First-principles data

With SevenNet-0 (machine-learned potential), we obtain for cubic palladium disulfide (remark: doubtful: the cell is unstable against strain in DFT) a polycrystalline shear modulus in the Voigt-Reuss-Hill approximation of 7.39 GPa, a Young's modulus (Voigt–Reuss–Hill average) of 21.63 GPa, an elastic modulus C$_{11}$ of 101.2 GPa, an elastic modulus C$_{12}$ of 93.85 GPa, an elastic modulus C$_{44}$ of 11.76 GPa and a Poisson's ratio (Hill) of 0.463.
Calculations on indium monotelluride (InTe) (P6$_{3}$/mmc, #194) (under biaxial strain of -1.2% in the (0001) plane) with PBE+D3(BJ) (remark: without LO-TO splitting) yield a top zone-centre optical mode of 207 cm⁻¹.
With PBE+U, we obtain for CoK3Na3O4 (P6_3mc) a formation enthalpy of -1.4 eV per atom.
With DFT (PBEsol), we obtain for a two-dimensional structure of InSbTe$_{3}$ (both in-plane lattice constants changed by +0.75%) an average distance from each atom to its closest neighbor of 2.965 Å, a distance between the outermost atomic planes of 7.009 Å, a shortest center-to-vertex distance in the In coordination polyhedron of 2.868 Å and a d$_{max}$ from In to its first coordination shell of 3.130 Å.
Calculations on BiCaS$_{2}$F (P4/nmm, #129) (in the SrBiS$_{2}$F lattice) with r2SCAN+D4 (remark: doubtful: the k-points may have missed a band edge, or a crossing of bands) yield a calculated minimum direct band gap of 1.092 eV.
With DFT (PBE), we obtain for Ga2PBi (R3m) (-2% uniaxial strain along [0001]) a calculated bandgap energy of 0.0 eV.
With rSCAN, we obtain for a two-dimensional structure of In$_{2}$PBr an E$_{vac}$ − E$_{VBM}$ of 5.7 eV.
Calculations on In3Al2BN6 (P3m1) with LAK yield an electron effective mass m* of 0.18 m₀.